YI3, sheet by GGA-PBEsol => CBM effective mass 1.35 m0